HfSb [#198] was studied in LDA, where its mean atomic volume equals 21 Å³/atom. Within Stillinger-Weber (force field), Zn3Cd2Te2Se3 [#8] is found to have a mean atomic volume of 27 Å³/atom. GaInHf6N [#216] was studied in LDA, where its mean atomic volume equals 18 Å³/atom. Within PET-OMat-S (machine-learned potential), arsenopyrite-type CoSb2 is found to have a mean atomic volume of 20 Å³/atom.